DFT results

Compound & Space group & System & Functional & Remark & Result \\
\hline
MgVPBr & P4/mmm & neutral P vacancy, 32-atom cell & PW91 & doubtful & D(E) averaged from about 0.4 eV below to about 0.4 eV above EF 0.601 states/eV per atom \\
epsilon-TiO & - & substitutional Zr on the Ti site (Zr_Ti) (6-fold site), 1 of 18 replaced & GFN1-xTB (tight binding) & - & D(E) averaged from about 0.4 eV below to about 0.4 eV above EF 1.178 states/eV per atom \\
cubic Si₇C & P4̄3m & neutral interstitial Cu (Cuᵢ), 32-atom host supercell & GGA-PBE & doubtful & D(E) averaged from about 0.4 eV below to about 0.4 eV above EF 0.152 states/eV per atom \\
tetragonal PtCuAl₄ & I422 & - & GGA-PBE & - & D(E) averaged from about 0.4 eV below to about 0.4 eV above EF 0.377 states/eV per atom \\
orthorhombic NbWSSe₃ & Pmm2 & substitutional Sb on the Nb site (Sb_Nb) (next to 4 S and 2 Se), 1 of 4 replaced & r2SCAN+rVV10 & doubtful: the cells may differ in a second way, such as a distortion that only some of them made, so their differences needn't come from the stated change & D(E) averaged from about 0.4 eV below to about 0.4 eV above EF 0.347 states/eV per atom \\
ZrN & P-3m1 & - & optB88-vdW & - & D(E) averaged from about 0.4 eV below to about 0.4 eV above EF 0.361 states/eV per atom \\
rhombohedral NiAl & R3̄m & neutral interstitial C (Cᵢ), 32-atom host supercell & GGA-PBE & - & D(E) averaged from about 0.4 eV below to about 0.4 eV above EF 0.479 states/eV per atom \\
D023 ZrAl₃ & - & - & TPSS & - & D(E) averaged from about 0.4 eV below to about 0.4 eV above EF 0.270 states/eV per atom \\
hexagonal ReB₂ & - & - & LDA & - & D(E) averaged from about 0.4 eV below to about 0.4 eV above EF 0.223 states/eV per atom \\
TaMoS4 & P-6m2 & As substituting for S (next to 3 Ta), 1 in 16 & rev-vdW-DF2 & - & D(E) averaged from about 0.4 eV below to about 0.4 eV above EF 0.368 states/eV per atom \\
monoclinic IrPtNi₂Si₄ & Pm & substitutional Ge on the Si site (Ge_Si) (next to 2 Ir, 3 Ni and 1 Pt), 12.5% Ge substitution & GGA-PBEsol & - & D(E) averaged from about 0.4 eV below to about 0.4 eV above EF 0.310 states/eV per atom \\
HfTiS2Se2 & P2/m & - & LDA & doubtful & D(E) averaged from about 0.4 eV below to about 0.4 eV above EF 0.208 states/eV per atom \\
rhombohedral GaAlPSb & R3m & - & GGA-PBEsol & - & D(E) averaged from about 0.4 eV below to about 0.4 eV above EF 0.061 states/eV per atom \\
α-MoB₂ & P6/mmm & neutral B vacancy (V_B), 24-atom host supercell & r2SCAN+rVV10 & - & D(E) averaged from about 0.4 eV below to about 0.4 eV above EF 0.435 states/eV per atom \\
trigonal CuAl₃ & P3̄m1 & neutral Cu vacancy (V_Cu), 36-atom host supercell & optB88-vdW & - & D(E) averaged from about 0.4 eV below to about 0.4 eV above EF 0.350 states/eV per atom \\
cubic LiMgPtSn & F4̄3m & neutral antisite Mg on the Sn sublattice (Mg_Sn), 32-atom host supercell & RPBE & - & D(E) averaged from about 0.4 eV below to about 0.4 eV above EF 0.251 states/eV per atom \\
IrSn2 & Fm-3m & Pt substituting for Ir, 25% Pt & GGA-PBE & doubtful & D(E) averaged from about 0.4 eV below to about 0.4 eV above EF 0.334 states/eV per atom \\
tetragonal BaPd₂PAs & P4mm & substitutional Sr on the Ba site (Sr_Ba), 25% Sr substitution & GGA-PBEsol & doubtful & D(E) averaged from about 0.4 eV below to about 0.4 eV above EF 0.399 states/eV per atom \\
tetragonal ScSn₂ & I4₁/amd & - & LDA & - & D(E) averaged from about 0.4 eV below to about 0.4 eV above EF 0.506 states/eV per atom \\
NbWSe3Te & P3m1 & Ta substituting for Nb, 1 in 4 & PBE+D3(BJ) & - & D(E) averaged from about 0.4 eV below to about 0.4 eV above EF 0.461 states/eV per atom \\
tetragonal Sr₄Pd₈As₄BiSbP₂ & I4mm & - & MS2 & - & D(E) averaged from about 0.4 eV below to about 0.4 eV above EF 0.419 states/eV per atom \\
hexagonal Os & P6₃/mmc & Ru on a lattice site (Ru_Os), 1 of 36 replaced & PW91 & - & D(E) averaged from about 0.4 eV below to about 0.4 eV above EF 0.575 states/eV per atom \\
orthorhombic Pd₅PtGe₃ & Amm2 & - & GGA-PBE & - & D(E) averaged from about 0.4 eV below to about 0.4 eV above EF 0.250 states/eV per atom; formation energy referenced to the P6̄2m phases of Pt₂Ge and Pd₂Ge -15.28 meV/atom \\
monoclinic Ge₅Si₄C₃ & Cm & - & GGA-PBE & - & D(E) averaged from about 0.4 eV below to about 0.4 eV above EF 0.103 states/eV per atom \\